According to DFT-r2SCAN, Au$_4$CuSn$_4$ [I-42m, tetragonal] has a volume of 22.0 Å³ per atom.
According to PET-MAD-S 1.6 (machine-learned potential), VHf$_2$TaSi$_4$ [Pmmm, orthorhombic] (pressure: 12 GPa) has a volume of 14.6 Å³ per atom.
At the DFT-PBEsol level, LaMn$_2$Si$_2$N [Cmmm, orthorhombic] (under uniaxial strain of +1% in the [100] direction, other dimensions fixed) shows a mean distance to the nearest neighbour of 2.245 Å, a shortest distance from N to its first shell of neighbours of 1.985 Å and a longest distance from N to its first shell of neighbours of 1.985 Å.
According to DFT-r2SCAN, Ba$_2$UCrO$_6$ [Fm-3m, cubic] has a largest spin moment on one atom of 2.755 μB.